{"formula": "TiSnO4", "sg": "P6_3mc", "xc": "SCAN", "remark": "doubtful: it includes the strain energy of another functional's geometry", "formation enthalpy [eV per atom]": -2.32}
{"formula": "GeSi2N4", "sg": "R3m", "xc": "DFT-LDA", "formation enthalpy [eV per atom]": -1.04}
{"formula": "BiSbTe3", "sg": "C2/m", "xc": "PET-OMat-S+D3(BJ) (machine-learned potential)", "formation enthalpy [eV per atom]": -0.17}
{"formula": "Zr3N2", "sg": "R-3c", "xc": "DFT (PBE)", "remark": "doubtful: it includes the strain energy of another functional's geometry", "formation enthalpy [eV per atom]": -1.44}
{"formula": "BaSrNb2O6", "sg": "Fm-3m", "xc": "r2SCAN meta-GGA", "remark": "doubtful: it includes the strain energy of another functional's geometry", "formation enthalpy [eV per atom]": -3.01}
{"formula": "WMo2", "sg": "Fmmm", "xc": "PET-OMat-S (machine-learned potential)", "formation enthalpy [eV per atom]": 0.00}
{"formula": "Ca2SrMgSi2", "sg": "P2_1/c", "xc": "r2SCAN+rVV10", "remark": "doubtful: it includes the strain energy of another functional's geometry", "formation enthalpy [eV per atom]": -0.45}
{"formula": "lithium indium telluride (LiInTe2)", "sg": "I4/mcm", "xc": "PET-MAD-S 1.6 (machine-learned potential)", "formation enthalpy [eV per atom]": -0.63}